First-principles data

r2SCAN+U predicts that α-CoSO4 has a magnetization M of 0.00 μB/atom.
r2SCAN+rVV10 predicts that Ag2HgSiTeS3 [Cm] has a bulk modulus of 50 GPa.
r²SCAN predicts that Pr5GdO8 [P3m1] has a volumetric mass density of 6.71 g/cm3 and a decomposition energy ΔE_d (compound minus competing phases) of 36 meV per atom.
PBEsol+DMFT at 600 K with a fixed double counting, paramagnetic gives CoSn4 [Ccce] a DMFT spectral gap in the paramagnetic state of 0.0 eV, a DMFT mass enhancement 1/Z of 1.17, a Sommerfeld constant per formula unit calculated within DMFT of 6.9 mJ/(mol K²), a largest instantaneous local magnetic moment along one axis from DMFT of 1.36 μ_B and a max. long-lived local moment m_z (DMFT, PM phase) of 0.13 μ_B.
r²SCAN gives LiZnGe3 [Pmc21] (temperature: 1200, phases: melt) (remark: with its light atoms made heavier) an average diffusion constant of atoms in the liquid at T = 1200 K by ab initio MD of 6.8 10⁻⁵ cm²/s.
r²SCAN predicts that a Ta3W(011) slab [Immm] has a γ_surf of 3.03 J m-2.
r2SCAN+rVV10 predicts that VTeF [P42/mmc] has an enthalpy of formation of -1.70 eV atom⁻¹.
r2SCAN+rVV10 gives In5BiSe [P-1] a volume per atom of 27.4 Å^3/atom.
r2SCAN+rVV10 predicts that ordered MgTe0.5Se0.5 [I-42d] has a modulus of rigidity (G) of 15 GPa and an elastic modulus of 41 GPa.
r²SCAN gives LiAg6Ni4O12 [P2/m] a modulus of rigidity (G) of 38 GPa and an elastic modulus of 104 GPa.
r²SCAN predicts that Sr2MoOS3 [P21] has a volumetric mass density of 4.25 g/cm3, a decomposition energy ΔE_d (compound minus competing phases) of 95 meV per atom and a cohesive energy of the solid of 4.99 eV atom⁻¹.
r²SCAN predicts that La4O5 [P2/m] has an enthalpy of formation of -3.36 eV atom⁻¹.
r²SCAN predicts that CaZnUO5 [C2/m] has a magnetization M of 0.00 μB/atom.
DD-r2SCANH with spin-orbit coupling gives GaTe3Cl4 [P1] a bandgap difference (lowest direct − fundamental, DD-r2SCANH) of 0.00 eV.
r²SCAN gives Ba3ScInN4 [P21/c] a magnetization M of 0.00 μB/atom.
r2SCAN+rVV10 gives GeV2S5 [P-1] an enthalpy of formation of -0.85 eV atom⁻¹.
r²SCAN gives beta-LiUO2(AsO4) a r2SCAN electronic dielectric constant of 3.23.
r²SCAN gives the (110) surface of Zn3Fe2GeS8 [Pc] a γ_surf of 0.51 J m-2.
r2SCAN+rVV10 gives MgAuBi [F-43m] a magnetization M of 0.00 μB/atom.
r²SCAN predicts that Sr2Ru2O7 [Ima2] has a magnetization M of 0.00 μB/atom.
r²SCAN gives NaLiCuOF2 [P1] a volumetric mass density of 3.92 g/cm3, a decomposition energy ΔE_d (compound minus competing phases) of 54 meV per atom and a cohesive energy of the solid of 4.10 eV atom⁻¹.
r²SCAN gives Cu2ScAlO4 [P3] an enthalpy of formation of -2.39 eV atom⁻¹.
r²SCAN predicts that UNb3 [Fm-3m] has a volumetric mass density of 11.38 g/cm3, a decomposition energy ΔE_d (compound minus competing phases) of 117 meV per atom, a cohesive energy of the solid of 6.08 eV atom⁻¹ and a DOS at E_F of 0.85 per eV per atom.
HSE predicts that Cs3Na2Al3TiF18 [Cm] has a calculated min. direct gap of 6.73 eV.
r²SCAN predicts that MgTi2O4 [Fd-3m] (no spin) has an enthalpy of formation of -3.08 eV atom⁻¹.
r2SCAN+U gives Cu2Ni2O5 [P-3m1] a calculated min. direct gap of 1.18 eV.
r2SCAN+rVV10 predicts that HoOCl [R-3m] (orbitals: Cl Ho O) (remark: 4f moments left out) has a net sheet magnetisation of a free-standing layer of 0 μB per nm².
r²SCAN gives a CaSiO3(001) slab [P21/m] a γ_surf of 0.61 J m-2.
r²SCAN gives Mg4Si [R-3m] an enthalpy of formation of 0.01 eV atom⁻¹.
r2SCAN+U gives GaV2O4 [I41/amd] a magnetization M of 0.00 μB/atom.
r²SCAN gives a GaTi4SbO12(101) slab [P2/m] an ionization energy of 7.93 eV.
r²SCAN predicts that ScPdBe2 [Fm-3m] has a magnetization M of 0.00 μB/atom.